DFT-HSE06 gives Bi on the Ti site in Ti2GeO6 (space group #136) (1 in 8) (remark: doubtful: it includes the strain energy of another functional's geometry) a ΔE_sub of 8.39 eV.